Computed values

1. melt-quenched amorphous InGaZnO4 (quench rate 3 K/ps), In atom (bonded to 5 O; 3.79 Å from the defect) at interstitial H (charge +1; as a hydroxyl; nearest metals Zn at 2.5 Å, Zn at 2.6 Å, In at 2.7 Å, Zn at 2.9 Å and Zn at 3.0 Å): r²SCAN (remark: not checked against measurements; a learned potential made the glass; without the cell's charged background, about 0.2 eV higher per unit of positive charge; with the core hole its sign may differ) initial-state In 1s binding-energy shift (relative to its element's mean in the defect-free film) 0.10 eV, initial-state In 1s binding-energy shift (relative to the same atom without the defect) 0.03 eV